Computed values

BaPbS₂ [Amm2, #38] (carriers: holes) was studied in HSE06, where its hole mass in HSE06, in the lightest direction equals 0.33 mₑ, its hole mass in HSE06, in the heaviest direction equals 0.96 mₑ, its assured density-of-states mass of the holes in HSE06 equals 0.55 mₑ, its complexity factor of the holes in HSE06 equals 1.6, its assured complexity factor of the holes in HSE06 equals 0.9 and its least vertical distance from the holes' band to the next, near its edge, in HSE06 equals 0.24 eV.
Within HSE06, Bi₈Ge₃O₁₈ [P1, #1] is found to have a calculated band gap of 3.10 eV.
Zr₁₁C₁₀O₂ [P3̄m1, #164] was studied in r2SCAN, where its energy of formation equals -1.32 eV/atom.
Within r2SCAN, Be₅TiN₄ [P6₃/mmc, #194] is found to have a volume of 7.2 Å³/atom.
NaHoSe₂ [R3̄m, #166] was studied in r2SCAN+rVV10, where its volume equals 24.8 Å³/atom.
Y₂SeS₂ [Immm, #71] was studied in the study of doping limits (r2SCAN+rVV10, against HSE06's band edges), where its n-type doping limit below the conduction-band bottom equals -0.77 eV and its p-type doping limit above the valence-band top equals 0.96 eV.
Ta4BC3 [Pm-3m] was studied in r2SCAN, where its shear modulus equals 228 GPa and its Young's modulus equals 554 GPa.
The (10-11) surface of Zn16PdHf15O48 [R3] was studied in r2SCAN (remark: may be polar), where its surface energy equals 1.76 J/m2.